Calculated properties

BaCoGa4 (space group Pmma) | r2SCAN | average volume per atom: 20 Å³ per atom
tetragonal C<sub>20</sub>H<sub>8</sub>O<sub>6</sub> (space group I4<sub>1</sub>md) | r²SCAN+rVV10 | average volume per atom: 10 Å³ per atom
monoclinic MoFe<sub>2</sub>Pt<sub>8</sub> intermetallic (space group C2/m) | r2SCAN | average volume per atom: 15 Å³ per atom
monoclinic Ba<sub>3</sub>Ir<sub>2</sub>Ga intermetallic (space group P2<sub>1</sub>/c) | r2SCAN | average volume per atom: 32 Å³ per atom
rhombohedral Pt<sub>2</sub>Bi<sub>3</sub> intermetallic (space group R-3c) | r²SCAN+rVV10 | average volume per atom: 26 Å³ per atom
monoclinic Sc<sub>2</sub>At<sub>2</sub>Cl (space group C2/m) | r²SCAN+rVV10 | average volume per atom: 33 Å³ per atom
monoclinic rubidium scandium chromium sulfide Rb<sub>3</sub>ScCr<sub>2</sub>S<sub>6</sub> (space group C2/m) | r2SCAN | average volume per atom: 23 Å³ per atom
tetragonal Ti<sub>3</sub>Ni<sub>5</sub> intermetallic (space group P4/mmm) | r2SCAN | average volume per atom: 12 Å³ per atom